Simulation summary

monoclinic SnGeTeSe [Cm, #8], m/n superlattice, m = 2, n = 2 | TPSS (remark: doubtful: the gap is so narrow that the bands may be inverted) | mean electron effective mass: 0.14 electron masses
orthorhombic InAlGaN3 [Pmm2, #25], m/n superlattice, m = 1, n = 1 | r2SCAN+rVV10 | mean electron effective mass: 0.17 electron masses
Zr2NiPtGe2 [P-4m2], 1 + 1 superlattice | mBJ | mean electron effective mass: 0.78 electron masses
tetragonal Sr2Ca2As2O [I4/mmm, #139], m/n superlattice, m = 1, n = 1 | PBEsol | mean electron effective mass: 0.29 electron masses
Sn4TeSeS6 [C2], 1 + 1 superlattice | GLLB-SC | mean electron effective mass: 0.39 electron masses
rhombohedral ScInGa2O6 [R3, #146], m/n superlattice, m = 2, n = 2 | PBEsol | mean electron effective mass: 0.29 electron masses
monoclinic Mg2CdZnSe2S2 [Cm, #8], m/n superlattice, m = 4, n = 4 | GLLB-SC (remark: doubtful) | mean electron effective mass: 0.30 electron masses
tetragonal BST50 [P4/mmm, #123], m/n superlattice, m = 1, n = 1 | r2SCAN | mean electron effective mass: 0.62 electron masses